Calculated properties

When Hf3NiRh2InAl2 (Amm2) is calculated with r2SCAN, the single-crystal elastic constant C11 is 173 GPa, the single-crystal elastic constant C12 is 146 GPa, the single-crystal elastic constant C13 is 134 GPa, the single-crystal elastic constant C22 is 244 GPa, the single-crystal elastic constant C23 is 99.5 GPa and the single-crystal elastic constant C33 is 252 GPa.
When LaPt4Zn (F-43m) is calculated with r2SCAN, the occupation n_3d per Zn atom is 10 and the mean energy of the filled zinc 3d states measured from the Fermi level is -7.24 eV.